DFT results

- Ag5Au4Sn (P-1): r2SCAN average net Bader charge per Ag atom 0.14 e, average net Bader charge per Au atom -0.34 e, average net Bader charge per Sn atom 0.64 e
- Mn5SiC (Cmcm, No. 63): r2SCAN average net Bader charge per Mn atom 0.42 e, average net Bader charge per Si atom -0.66 e, average net Bader charge per C atom -1.45 e
- C10H10AuN2O2S8 (P21/c): r²SCAN+rVV10 average net Bader charge per N atom -1.28 e, average net Bader charge per H atom 0.17 e, average net Bader charge per Au atom 0.41 e, average net Bader charge per C atom 0.15 e, average net Bader charge per O atom -1.16 e, average net Bader charge per S atom 0.16 e
- AgGaSnTe4 (I-4, No. 82): r²SCAN+rVV10 average net Bader charge per Ag atom 0.12 e, average net Bader charge per Ga atom 0.68 e, average net Bader charge per Sn atom 0.77 e, average net Bader charge per Te atom -0.39 e
- ZrTiTe3 (Cmc21, No. 36): r²SCAN+rVV10 average net Bader charge per Zr atom 1.64 e, average net Bader charge per Ti atom 1.32 e, average net Bader charge per Te atom -0.99 e
- Rb2TlCdBr6 (P21/c): r²SCAN+rVV10 average net Bader charge per Rb atom 0.86 e, average net Bader charge per Tl atom 0.89 e, average net Bader charge per Cd atom 1.06 e, average net Bader charge per Br atom -0.61 e
- β-Ta2H (C222, No. 21): r2SCAN average net Bader charge per Ta atom 0.36 e, average net Bader charge per H atom -0.73 e
- Y12ScIn3 (P4/mmm): r2SCAN average net Bader charge per Y atom 0.66 e, average net Bader charge per In atom -2.29 e
- C12H24CaCl2N6O7 (C2, No. 5): r²SCAN+rVV10 average net Bader charge per Ca atom 1.67 e, average net Bader charge per C atom 0.67 e, average net Bader charge per O atom -1.28 e, average net Bader charge per N atom -1.27 e, average net Bader charge per H atom 0.35 e, average net Bader charge per Cl atom -0.76 e
- Mn (I-43m, No. 217): r2SCAN average net Bader charge per Mn atom 0.00 e
- Nb6Ni16Si7 G phase: r2SCAN average net Bader charge per Nb atom 1.21 e, average net Bader charge per Ni atom -0.56 e, average net Bader charge per Si atom 0.24 e
- MgC2 (P42/mnm, No. 136): r2SCAN average net Bader charge per Mg atom 1.73 e, average net Bader charge per C atom -0.87 e
- TaNbCrMn (P4mm, No. 99): r2SCAN average net Bader charge per Ta atom 0.49 e, average net Bader charge per Nb atom 0.56 e, average net Bader charge per Cr atom -0.31 e, average net Bader charge per Mn atom -0.73 e
- YCo2RuGa4 (R-3m, No. 166): r2SCAN average net Bader charge per Y atom 1.67 e, average net Bader charge per Co atom -0.38 e, average net Bader charge per Ru atom -0.75 e, average net Bader charge per Ga atom -0.04 e
- C3H16F7N (P63, No. 173): r²SCAN+rVV10 average net Bader charge per C atom 0.26 e, average net Bader charge per H atom 0.36 e, average net Bader charge per N atom -1.08 e, average net Bader charge per F atom -0.78 e
- Hf2C (Fd-3m, No. 227): r2SCAN average net Bader charge per Hf atom 1.18 e, average net Bader charge per C atom -2.37 e
- Ca3PdP2 (Pnma, No. 62): r2SCAN average net Bader charge per Ca atom 1.39 e, average net Bader charge per Pd atom -0.77 e, average net Bader charge per P atom -1.71 e
- SrPdGaSn (R3m): r2SCAN average net Bader charge per Sr atom 1.38 e, average net Bader charge per Pd atom -1.01 e, average net Bader charge per Ga atom -0.10 e, average net Bader charge per Sn atom -0.27 e
- Co(NH3)2Cl2 (C2/m, No. 12): r²SCAN+U+rVV10 average net Bader charge per Co atom 1.29 e, average net Bader charge per N atom -1.18 e, average net Bader charge per H atom 0.42 e, average net Bader charge per Cl atom -0.73 e
- Er5Co4Si14 (P21/c, No. 14): r2SCAN average net Bader charge per Er atom 1.55 e, average net Bader charge per Co atom -0.67 e, average net Bader charge per Si atom -0.36 e
- Cu2In2SiS6 (Cc): r2SCAN average net Bader charge per Cu atom 0.57 e, average net Bader charge per In atom 1.32 e, average net Bader charge per Si atom 2.74 e, average net Bader charge per S atom -1.09 e
- Y2SiCl2 (P-3m1, No. 164): r²SCAN+rVV10 average net Bader charge per Y atom 1.84 e, average net Bader charge per Si atom -2.07 e, average net Bader charge per Cl atom -0.80 e
- Ba2Ir2In (C2/c): r2SCAN average net Bader charge per Ba atom 1.18 e, average net Bader charge per Ir atom -1.24 e, average net Bader charge per In atom 0.13 e
- Mg7In (I4/mmm, No. 139): r2SCAN average net Bader charge per Mg atom 0.48 e, average net Bader charge per In atom -3.38 e